{"compound": "LuU2N2Se3", "space_group": "I4/mmm, No. 139", "method": "r2SCAN", "shortest U–N bond length [Å]": 2.27, "shortest Lu–Se bond length [Å]": 2.75}